Calculated properties

compound, case, method, remark, "log10 of the reaction probability per collision from the gas (300 °C, if the layer doesn't block it)"
surface reaction HCOOH_ads → COOH_ads + H_ads on Mo(110) with 2.7 × 10¹⁴ cm⁻² of preadsorbed CH2CHCH2, 1.12 nm² cell, harmonic transition-state theory on rev-vdW-DF2, this method missed its lab check on clean surfaces' barriers; any barrier to entering the layer is left out, 0.0
the reaction O2* → 2 O* on Ru(0001) precovered with 5.9 C2H5 per nm², 1.02 nm² cell, harmonic transition-state theory on optB88-vdW//rev-vdW-DF2, the same calculation in rev-vdW-DF2 missed its lab check on clean surfaces' barriers; any barrier to entering the layer is left out; no saddle was found on the path, 0.0